compound	space group	case	functional	occupied surface-state energy relative to the VBM [eV]	directionally averaged tensile surface stress [N/m]
SrPO3F (010)	P21/c	outermost layer O, subsurface O	DFT-r2SCAN	0.52	0.7